Calculated properties

| Crystal | Space group | Case | Functional | Remark | E_form [eV/atom] |
|---|---|---|---|---|---|
| AgCu2NaS6Zr2 | No. 12 | 2/2 superlattice | DFT-PBEsol | - | -1.04 |
| BiRu2Sb | No. 26 | 1/1 superlattice | SevenNet-0 (machine-learned potential) | - | 0.05 |
| VCuAl | P4/nmm | - | optB88-vdW | doubtful: it includes the strain energy of another functional's geometry | -0.19 |
| Ba2CuAgSb2 | P-3m1 | 2 + 2 superlattice | DFT-HSE06 | - | -0.89 |